A B atom (bonded to 4 H, and to Si of the surface) of intact adsorbed BH3 on Si0.5Ge0.5(100)-(2×1), with one H on each dimer atom (coverage 0.82 per nm²) was studied in HSE06 ΔSCF on r2SCAN+rVV10 geometries (remark: not checked against measurements; one random arrangement of the alloy), where its B 1s binding energy shift relative to B bonded to 3 H in gas-phase BH3 equals -4.89 eV. A P-on-In antisite neighboring a Si substitutional on In in zinc-blende indium phosphide (charge +2, spin 1/2, about Cs symmetry, nucleus: In with 4 P at 2.54 to 2.63 Å, 6.7 Å from the atom with the most spin) was studied in DFT-HSE06, where its Voronoi spin population of the atom equals 0.025 electrons, its s-projected spin magnetization within the atom's PAW sphere equals 0.006 electrons, its l = 1 component of the spin population in the atom's PAW sphere equals 0.019 electrons and its integrated d spin density inside the atomic PAW sphere equals 0.004 electrons. Within harmonic transition-state theory on RPBE//rev-vdW-DF2, the decomposition of surface-bound (CH3)2NNH2 to surface-bound CH3N(CH2)NH2 and H on Ir(111) with 2.9 coadsorbed CH2CHCH2 per nm² (lateral cell area: 1.03 nm²) (remark: the layer rearranges into a higher form than its reference, and a lower one may exist; any barrier to entering the layer is left out; may be too fast, as any rise to the separated fragments isn't counted) is found to have a log10 of the reactive sticking coefficient at 300 °C, neglecting site blocking by the layer of -18.0. Within DFT-r2SCAN, interstitial I in OsAl [Pm-3m] (I takes a site of Al and pushes that atom out, under 1 bar of I2, if no compound forms) (remark: not checked against measurements; the lowest interstitial has a host atom off its site, which may take a high barrier to reach; the small cell strains the interstitial, raising its energy) is found to have a base-10 logarithm of the solid solubility of iodine at 100 °C in atoms per matrix atom of -145.6, a base-10 logarithm of the solid solubility of iodine at 400 °C in atoms per matrix atom of -82.7 and a base-10 logarithm of the solid solubility of iodine at 800 °C in atoms per matrix atom of -53.5. Within r2SCAN+rVV10, rock-salt MgO:(Sc,N) with 1 Sc_Mg and 1 N_O in 16 formula units (lowest-energy configuration found, relaxed to zero stress, space group I4mm) (remark: not checked against measurements) is found to have a ⟨Mg–X⟩ bond length of 2.108 Å, a d_min of Mg bonds of 2.076 Å, an effective coordination number of Mg of 6, a maximum deviation of magnesium from its ideal crystallographic position of 0.03 Å, a ⟨Sc–X⟩ bond length of 2.116 Å and a d_min of Sc bonds of 2.006 Å. Within DFT-HSE06, a N substitutional on O in rhombohedral perovskite LAO (μ_tot(q = 0) = 1 μB, μ_tot(q = -1) = 0 μB) (remark: such barriers missed their lab check, and real ones can be far lower) is found to have an electron capture barrier Eb (classical, CCD, initial charge state q = 0) of 1.35 eV, a Marcus barrier for electron capture in charge state 0 of 1.46 eV and a Marcus barrier height for hole trapping at the defect with charge -1 of 0.19 eV. Within rev-vdW-DF2, an ordered monolayer of the sulfonic acid C6H6O3S (R-SO3H → RSO3* + H*, R = phenyl, H* on a surface anion) on bare α-Al2O3(1-102) (remark: not checked against measurements; a small difference, which magnifies errors) is found to have an energy change per molecule added on taking the packing density from 2.74 to 4.11 per nm² (negative if energy is released) of -3.6 eV. Ir(CH2CHCH2)* → Ir(CH2CHCH)* + H* on Si-terminated IrSi(011) (b < a < c) with 15.3 Si nm⁻² preadsorbed (lateral cell area: 1.57 nm²) was studied in optB88-vdW//rev-vdW-DF2 (remark: the same calculation in rev-vdW-DF2 missed its lab check on clean surfaces' barriers; the surface itself rearranges; an adsorbed state may be short-lived; the layer is metastable), where its ETS − EIS, with the adsorbed reactant as initial state equals 2.40 eV.